[DFT (r2SCAN)] Ni2Pt2Cu (Immm): Ni 3d electron count per atom (filled states) = 8.8, occupied Ni 3d band center relative to the Fermi level = -2.00 eV, Pt 5d electron count per atom (filled states) = 9.0, occupied Pt 5d band center relative to the Fermi level = -3.62 eV, Cu 3d electron count per atom (filled states) = 9.7, occupied Cu 3d band center relative to the Fermi level = -2.68 eV
[DFT (r2SCAN)] Au8Zn5Ga (I-4, tetragonal): Au 5d electron count per atom (filled states) = 9.8, occupied Au 5d band center relative to the Fermi level = -4.74 eV, Zn 3d electron count per atom (filled states) = 10, occupied Zn 3d band center relative to the Fermi level = -7.70 eV, Ga 4s electron count per atom (filled states) = 1.6, occupied Ga 4s band center relative to the Fermi level = -6.21 eV
[r2SCAN+rVV10] K2Sb2Se5 (P-1, triclinic): K 3p electron count per atom (filled states) = 6.0, potassium 3p band centre (filled states only, valence band top at zero) = -14.11 eV, Sb 5s electron count per atom (filled states) = 1.8, antimony 5s band centre (filled states only, valence band top at zero) = -8.88 eV, Sb 5p electron count per atom (filled states) = 2.6, Se 4p electron count per atom (filled states) = 4.6
[r2SCAN+U+rVV10] InCrF3 (P-1, triclinic): F 2p electron count per atom (filled states) = 5.6, fluorine 2p band centre (filled states only, valence band top at zero) = -5.93 eV
[r2SCAN+U] NpPu4O10 (I4/m, tetragonal): Np 6d electron count per atom (filled states) = 1.3, neptunium 6d band centre (filled states only, valence band top at zero) = -4.08 eV, Np 5f electron count per atom (filled states) = 3.7, neptunium 5f band centre (filled states only, valence band top at zero) = -0.76 eV, Pu 6d electron count per atom (filled states) = 1.3, plutonium 6d band centre (filled states only, valence band top at zero) = -4.09 eV
[r2SCAN+rVV10] RbNa3Ag2Sb2 (Pm): Sb 5p electron count per atom (filled states) = 4.5, antimony 5p band centre (filled states only, valence band top at zero) = -1.16 eV
[DFT (r2SCAN)] LiLa2AsO6 (C2/m, monoclinic): As 4p electron count per atom (filled states) = 1.1, arsenic 4p band centre (filled states only, valence band top at zero) = -4.95 eV, O 2p electron count per atom (filled states) = 4.9, oxygen 2p band centre (filled states only, valence band top at zero) = -2.02 eV
[DFT (r2SCAN)] ScHf2Pd9 (P4/mmm, tetragonal): Sc 3d electron count per atom (filled states) = 1.7, occupied Sc 3d band center relative to the Fermi level = -2.66 eV, Hf 5d electron count per atom (filled states) = 2.7, occupied Hf 5d band center relative to the Fermi level = -3.30 eV, Pd 4d electron count per atom (filled states) = 9.3, occupied Pd 4d band center relative to the Fermi level = -3.15 eV
[DFT (r2SCAN)] ScIrBi (F-43m, cubic): Bi 6p electron count per atom (filled states) = 3.5, occupied Bi 6p band center relative to the Fermi level = -3.28 eV
[DFT (r2SCAN)] Ag2Mo3Te3O16 (C2, monoclinic): Te 5p electron count per atom (filled states) = 1.8, tellurium 5p band centre (filled states only, valence band top at zero) = -4.99 eV, O 2p electron count per atom (filled states) = 4.8, oxygen 2p band centre (filled states only, valence band top at zero) = -3.45 eV
[DFT (r2SCAN)] LaCuW2O8 (P-1): W 5d electron count per atom (filled states) = 3.1, tungsten 5d band centre (filled states only, valence band top at zero) = -6.14 eV, O 2p electron count per atom (filled states) = 4.8, oxygen 2p band centre (filled states only, valence band top at zero) = -4.55 eV
[DFT (r2SCAN)] Sr3Ag4Ga4 (Immm, orthorhombic): Ag 4d electron count per atom (filled states) = 9.8, occupied Ag 4d band center relative to the Fermi level = -5.16 eV, Ga 4s electron count per atom (filled states) = 1.5, occupied Ga 4s band center relative to the Fermi level = -6.24 eV, Ga 4p electron count per atom (filled states) = 2.8, occupied Ga 4p band center relative to the Fermi level = -2.01 eV
[DFT (r2SCAN)] YAu4Ge2 (Cmmm, orthorhombic): Y 4d electron count per atom (filled states) = 2.0, occupied Y 4d band center relative to the Fermi level = -2.91 eV, Au 5d electron count per atom (filled states) = 9.7, occupied Au 5d band center relative to the Fermi level = -5.00 eV, Ge 4s electron count per atom (filled states) = 1.4, occupied Ge 4s band center relative to the Fermi level = -9.72 eV
[r2SCAN+rVV10] C16H8F8I4S2 (P-1, triclinic): I 5p electron count per atom (filled states) = 4.8, iodine 5p band centre (filled states only, valence band top at zero) = -1.74 eV, F 2p electron count per atom (filled states) = 5.2, fluorine 2p band centre (filled states only, valence band top at zero) = -6.33 eV
[r2SCAN+U] FrFeF6 (R-3m, rhombohedral): Fe 3d electron count per atom (filled states) = 5.4, iron 3d band centre (filled states only, valence band top at zero) = -5.05 eV, F 2p electron count per atom (filled states) = 5.5, fluorine 2p band centre (filled states only, valence band top at zero) = -1.53 eV
[DFT (r2SCAN)] BaAu4In2Ga (R-3m): In 5p electron count per atom (filled states) = 2.3, occupied In 5p band center relative to the Fermi level = -3.25 eV, Ga 4s electron count per atom (filled states) = 1.4, occupied Ga 4s band center relative to the Fermi level = -6.47 eV, Ga 4p electron count per atom (filled states) = 2.3, occupied Ga 4p band center relative to the Fermi level = -4.40 eV
[r2SCAN+rVV10] Cd2(C4O4)(OH)2 (Pbca): O 2p electron count per atom (filled states) = 4.9, oxygen 2p band centre (filled states only, valence band top at zero) = -4.29 eV
[r2SCAN+U] V5W3O20 (P-1): V 3d electron count per atom (filled states) = 2.9, vanadium 3d band centre (filled states only, valence band top at zero) = -4.04 eV, W 5d electron count per atom (filled states) = 3.0, tungsten 5d band centre (filled states only, valence band top at zero) = -5.75 eV, O 2p electron count per atom (filled states) = 4.8, oxygen 2p band centre (filled states only, valence band top at zero) = -4.05 eV
[r2SCAN+rVV10] Ba2Ca4Bi3F2 (I4/mmm, tetragonal): Ba 5p electron count per atom (filled states) = 6.0, occupied Ba 5p band center relative to the Fermi level = -14.59 eV, Bi 6s electron count per atom (filled states) = 1.8, occupied Bi 6s band center relative to the Fermi level = -11.25 eV, Bi 6p electron count per atom (filled states) = 4.9, occupied Bi 6p band center relative to the Fermi level = -2.72 eV
[DFT (r2SCAN)] YZr4O9 (P1, triclinic): Y 4d electron count per atom (filled states) = 1.2, yttrium 4d band centre (filled states only, valence band top at zero) = -6.82 eV, Zr 4d electron count per atom (filled states) = 1.8, zirconium 4d band centre (filled states only, valence band top at zero) = -6.84 eV, O 2p electron count per atom (filled states) = 4.9, oxygen 2p band centre (filled states only, valence band top at zero) = -6.25 eV
[DFT (r2SCAN)] ErCoIn5 (P4/mmm): In 5p electron count per atom (filled states) = 2.0, occupied In 5p band center relative to the Fermi level = -3.49 eV
[DFT (r2SCAN)] TaFeRu2 (Fm-3m, cubic): Ta 5d electron count per atom (filled states) = 3.8, occupied Ta 5d band center relative to the Fermi level = -3.35 eV, Fe 3d electron count per atom (filled states) = 6.3, occupied Fe 3d band center relative to the Fermi level = -4.01 eV, Ru 4d electron count per atom (filled states) = 7.4, occupied Ru 4d band center relative to the Fermi level = -2.96 eV
[DFT (r2SCAN)] La4CoBi (C2/m, monoclinic): Bi 6s electron count per atom (filled states) = 1.6, occupied Bi 6s band center relative to the Fermi level = -11.03 eV, Bi 6p electron count per atom (filled states) = 3.6, occupied Bi 6p band center relative to the Fermi level = -2.70 eV
[DFT (r2SCAN)] Ti2RhPt9 (P4/mmm, tetragonal): Ti 3d electron count per atom (filled states) = 2.7, occupied Ti 3d band center relative to the Fermi level = -3.12 eV, Rh 4d electron count per atom (filled states) = 8.3, occupied Rh 4d band center relative to the Fermi level = -2.18 eV, Pt 5d electron count per atom (filled states) = 8.9, occupied Pt 5d band center relative to the Fermi level = -3.80 eV